First-principles data

clean Ag(111) single-crystal surface, ordered monolayer of the phosphonic acid C18H39O3P (R-PO(OH)2 → RPO3* + H2, R = octadecyl), areal density 3.97 nm⁻², 2-molecule supercell
functional: optB88-vdW on rev-vdW-DF2 geometries
remark: not checked against measurements
reaction energy per molecule relative to the uncoated surface and gas-phase molecules (negative = favorable): -1.90 eV

α-cristobalite SiO₂(101) slab bearing 4.9 single silanols (≡Si-OH) per square nanometer of surface, band of the bend of CH bonded to two C and Hf (the 2nd highest in wavenumber of 5 such; 2 modes per cell) at the reacting site after the step O-Hf(C5H5)2Cl* + H2O → O-Hf(C5H5)2(OH)* + HCl (earlier: HfCp2Cl2 binds at O-H and loses Cl as HCl), supercell cross-section 1.6 nm²
functional: rev-vdW-DF2
remark: such values missed their lab check in r2SCAN+rVV10; the product may have lower forms
intensity-weighted band centre (harmonic): 1253 cm⁻¹

atomic F on the Si/Ti-terminated C54-TiSi2(131) surface, axes a < b < c, the most weakly bound atom of an adsorbed layer of 5.4 F atoms/nm² (4 per cell), with the others left on the surface, most stable site
functional: rev-vdW-DF2
maximum host displacement Δr_max due to all F atoms in the cell: 0.48 Å
elastic energy stored in the cell's host lattice by all its fluorine atoms: 0.70 eV

decomposition of surface-bound CH₃CH₂CHC to surface-bound CH₃CHCHC and hydrogen adatom on Pt(111)
functional: r2SCAN+rVV10//rev-vdW-DF2
remark: the same calculation in rev-vdW-DF2 missed its lab check
ETS − EIS, with the adsorbed reactant as initial state: 0.91 eV